Calculated properties

When barium aluminum niobate (Ba2AlNbO6) in Fm-3m, No. 225 (temperature: 600, bands: hse06, carriers: electrons, doping: 21) is calculated with r2SCAN's bands fitted to HSE06's (with spin-orbit coupling), the band gap of the bands used, in HSE06 with spin-orbit coupling is 4.46 eV.